First-principles data

Task: estimate the DFT (r2SCAN) result for CaMnOSe [#29].
Answer: field gradient Vzz (Se) 5.29 ×10²¹ V/m² and field gradient's asymmetry (Se) 0.33

Task: estimate the DFT (r2SCAN) result for calcium lanthanum germanide (CaLaGe₂) [#38].
Answer: permittivity at 633 nm (ε1) 10 and permittivity at 633 nm (ε2) 13

Task: estimate the r²SCAN+rVV10 result for cesium gallium neptunium bromide (Cs₂GaNpBr₆) [#12].
Answer: energy above hull 69 meV/atom, cohesive energy 3.55 eV/atom, density 4.53 g/cm³ and formation energy with spin-orbit coupling -1.684 eV/atom

Q: What does r²SCAN+U+rVV10 give for magnesium indium titanium chloride (MgInTiCl₆) [#9]?
A: The band centre from the valence band top (filled shells, Cl 3p) is -3.23 eV.

Task: estimate the r²SCAN+rVV10 result for Ba₆NPSb₂ [#14].
Answer: elastic constant (C46) 2.1 GPa

Task: estimate the DFT (r2SCAN) result for intermetallic MgPdZn₆ [#12] (remark: elastically unstable).
Answer: elastic constant (C44) 0.9 GPa, elastic constant (C55) 23.5 GPa, elastic constant (C66) 51.8 GPa, elastic constant (C15) 25.1 GPa, elastic constant (C25) 1.5 GPa and elastic constant (C35) -5.1 GPa

Task: estimate the r²SCAN+U result for BaCr10O15 [Cmce].
Answer: electron mass (along b) 6.5 m_e, electron mass (along a) 11 m_e and electron mass (along c) 12 m_e

Q: What does r²SCAN+rVV10 give for SiTe₅Y₆ [#12]?
A: The band centre from the Fermi level (filled shells, Te 5p) is -4.30 eV.